Calculated properties

r²SCAN gives PdAu<sub>2</sub>Be<sub>3</sub> [#63] a volume of 12.2 Å³ per atom.